DFT results

compound & space group & case & method & remark & result \\
\hline
Ga₂AlNP₂ & Cm, No. 8 & neutral Al-on-P antisite (site 2 of 4), calculated in a cell of 36 atoms & r2SCAN+rVV10 & - & calculated gap between filled and empty levels 0.000 eV \\
Y₂ScAlO₆ & R3̄, No. 148 & Pb-on-Sc substitution, 1/4 substitution & revM11 & - & calculated gap between filled and empty levels 6.167 eV; net spin moment of the cell 1 μB; largest spin moment on one atom 0.339 μB \\
Sb4Te3 & R-3m & P substituting for Sb (site 2 of 4), 1 in 32 & r2SCAN & - & calculated gap between filled and empty levels 0.020 eV \\
WZ InP & - & Ir-on-In substitution, 1/18 substitution & LDA & - & calculated gap between filled and empty levels 0.000 eV \\
Sc₃BPb & R3̄m, No. 166 & - & HSE06 & - & calculated gap between filled and empty levels 0.000 eV \\
stannite Cu₂HgSnSe₄ & - & Al-on-Sn substitution, 1/4 substitution & LDA & - & calculated gap between filled and empty levels 0.000 eV \\
MgTaRuIr & F4̄3m, No. 216 & neutral Ir-on-Ru antisite, calculated in a cell of 32 atoms & PBEsol & - & calculated gap between filled and empty levels 0.000 eV \\
In₆GaN₇ & R3̄, No. 148 & O-on-N substitution (next to 6 In), 14.3% O doping & WC & - & calculated gap between filled and empty levels 0.000 eV \\
ferroelectric LiTaO₃ & - & Se-on-Li substitution, 1/8 substitution & DD-RSH-CAM & - & calculated gap between filled and empty levels 0.000 eV; net spin moment of the cell 1 μB; largest spin moment on one atom 0.414 μB \\
Mo3VS6Se2 & P-6m2 & neutral H interstitial, 36-atom cell & r2SCAN+rVV10 & - & calculated gap between filled and empty levels 0.067 eV \\
Mg7ReC12 & Cm & far pair & MS1 & doubtful: the moment doesn't fit the electron count, so bands are partly filled on this k-mesh & calculated gap between filled and empty levels 0.000 eV \\
CsMgTlCl6 & P312 & - & AM05 & - & calculated gap between filled and empty levels 2.567 eV \\
Rb₂OsO₂F₄ & C2/m, No. 12 & S-on-O substitution, 1/8 substitution & PBEsol & - & calculated gap between filled and empty levels 0.666 eV \\
In₄As₃Sb & P1, No. 1 & neutral As-on-Sb antisite, calculated in a cell of 32 atoms & PBEsol & - & calculated gap between filled and empty levels 0.000 eV \\
FrYO₂ & P6₃/mmc, No. 194 & neutral vacancy on the Fr sublattice, calculated in a cell of 32 atoms & RS-DDH & - & calculated gap between filled and empty levels 0.000 eV \\
NiPtO3 & R-3 & Cl substituting for O, 1 in 24 & r2SCAN0 & not the ground state & calculated gap between filled and empty levels 2.844 eV; net spin moment of the cell 15 μB; largest spin moment on one atom 1.773 μB \\
In4P3Sb & P1 & Ge substituting for Sb, 1 in 4 & r2SCAN & - & calculated gap between filled and empty levels 0.000 eV \\
Ga₂Se₃ & I4₁md, No. 109 & neutral Se-on-Ga antisite, calculated in a cell of 40 atoms & PBEsol & - & calculated gap between filled and empty levels 0.400 eV \\
Y₄Sb₃Bi & Pm3̄m, No. 221 & As-on-Bi substitution, 1/4 substitution & HSEsol & - & calculated gap between filled and empty levels 0.000 eV \\
Cd₂HgZn₃Se₆ & P3m1, No. 156 & neutral O interstitial, calculated in a cell of 36 atoms & LDA & - & calculated gap between filled and empty levels 0.074 eV \\
molybdenite (MoS₂) & P6₃/mmc, No. 194 & Gd-on-Mo substitution, 1/8 substitution & LDA+U & - & calculated gap between filled and empty levels 0.000 eV \\
CdHg₆Te₇ & Cm, No. 8 & neutral vacancy on the Hg sublattice (site 6 of 6), calculated in a cell of 42 atoms & PBEsol & - & calculated gap between filled and empty levels 0.000 eV \\
ZrTiGe₂Te₂ & P4mm, No. 99 & neutral vacancy on the Ge sublattice, calculated in a cell of 24 atoms & PBEsol & - & calculated gap between filled and empty levels 0.000 eV \\
Na₃Cu₂SbO₆ & C2/m, No. 12 & - & GAM & not the ground state & calculated gap between filled and empty levels 0.139 eV \\
rock-salt SnTe & Fm-3m & Cl substituting for Te, 1 in 16 & HSE06 & - & calculated gap between filled and empty levels 0.000 eV \\
In₇As₅Sb₂ & I4̄m2, No. 119 & Pb-on-In substitution (site 4 of 4), 1/14 substitution & BEEF-vdW & - & calculated gap between filled and empty levels 0.000 eV \\
RbAuTe & P6₃/mmc, No. 194 & Sb-on-Te substitution, 1/8 substitution & HSE06 & - & calculated gap between filled and empty levels 0.000 eV \\
Mo₂S₃Te & P3̄m1, No. 164 & neutral vacancy on the Mo sublattice (next to 6 S), calculated in a cell of 36 atoms & r2SCAN+D3(BJ) & - & calculated gap between filled and empty levels 0.134 eV \\
In₆AlP₄As₃ & Cm, No. 8 & neutral vacancy on the In sublattice (site 5 of 6), calculated in a cell of 42 atoms & MS0 & doubtful: the moment doesn't fit the electron count, so bands are partly filled on this k-mesh & calculated gap between filled and empty levels 0.000 eV \\
GeSi₁₁ & Fmm2, No. 42 & neutral vacancy on the Si sublattice (site 8 of 8), calculated in a cell of 36 atoms & GFN1-xTB (tight binding) & - & calculated gap between filled and empty levels 0.000 eV \\
Rh2BiTe3 & P-3 & Se substituting for Te, 1 in 18 & HSE06 & - & calculated gap between filled and empty levels 0.145 eV \\
Ga₇P₃AsSb₃ & Cm, No. 8 & - & PBEsol & - & calculated gap between filled and empty levels 0.000 eV \\